First-principles data

With r2SCAN+U, we obtain for the (121) surface of NdCrO3 (Pnma) (remark: 4f levels left out) an ionization potential of 5.40 eV.